Li₂PbSb₂O₇ (space group I4/mmm, No. 139) by MACE-MPA-0 (machine-learned potential) => volume 12.4 Å³/atom